Simulation summary

crystal & space group & system & theory & remark & surface energy σ [J/m2] \\
\hline
Ir3 La1 Ni2 (10-10) & P6/mmm & without spin polarization & r2SCAN & - & 2.3 \\
LiIrPd3Zn3 & Cmme & (111) surface & r2SCAN & - & 1.6 \\
Li1 Pd2 Ti1 (331) & Fm-3m & - & r2SCAN & - & 1.5 \\
C9 Cr2 P4 Si9 (0001) & R3m & without spin polarization & r2SCAN & may be polar & 2.7 \\
Ge2 O7 Tb2 (111) & Fd-3m & - & r2SCAN & may be polar & 1.7 \\
Ca2 Hf7 O16 (2-1-13) & P-31c & - & r2SCAN & - & 1.2 \\
Cs1 Gd1 Lu1 O4 Rb1 (10-1) & P2/m & - & r2SCAN+rVV10 & - & 0.7 \\
CsHf2PTe2 & P-3m1 & (01-12) surface & r2SCAN+rVV10 & - & 0.5 \\
Mg1 N5 Sc2 Zr2 (112) & I4/mmm & - & PBEsol & - & 1.7 \\
Ba24 Hf5 Hg1 O36 (2-10) & P1 & - & r2SCAN & may be polar & 0.7 \\
B1 Ca6 H3 Mn8 Na2 O45 Si15 (010) & P1 & - & r2SCAN+U & - & 0.7 \\
Ga1 Mn1 Pd1 Rh1 (100) & P21/m & - & r2SCAN & - & 1.6 \\
Fe1 Ga3 N3 O9 Zn8 (110) & P1 & - & r2SCAN & - & 1.1 \\
Ni1 O18 V11 (001) & P1 & - & r2SCAN & - & 1.5 \\
C1 F6 O2 Te1 (101) & P-1 & - & r2SCAN+rVV10 & - & 0.1 \\
Th1 Zr2 (11-22) & P6/mmm & - & r2SCAN & - & 1.5 \\
Al2 As2 Ca1 (10-10) & P63/mmc & - & r2SCAN+rVV10 & - & 0.9 \\
In1 S1 Y3 (111) & Pnma & - & r2SCAN+rVV10 & - & 1.3 \\
Al2 F7 (10-14) & R3m & - & r2SCAN & may be polar & 1.0 \\
Mo7 Nb1 (111) & P4/mmm & - & r2SCAN & - & 3.3 \\
O3 Si1 Zn1 (110) & Cmme & - & r2SCAN & - & 1.0 \\
Cu1 K1 Po3 Th1 (010) & Cmcm & - & r2SCAN+rVV10 & - & 0.3 \\
Ir1 La3 O6 (21-31) & R-3 & - & r2SCAN & - & 0.9 \\
Cu1 Mg4 O5 (201) & P21/m & - & r2SCAN+U & - & 1.1 \\